Task: estimate the HSE06 on r²SCAN geometries result for an In atom (bonded to 6 O; 2.64 Å from the defect) at interstitial H (charge +1; as a hydroxyl; nearest metals In at 2.6 Å, In at 2.6 Å, Zn at 2.8 Å, Ga at 3.0 Å and Ga at 3.0 Å) in amorphous InGaZnO4 with a low mass density of 5.53 g cm⁻³ (remark: such values missed their lab check, which had only other elements; a learned potential made the glass; the sign means little, as η is near 1).
Answer: ¹¹⁵In NQCC (C_Q) 200 MHz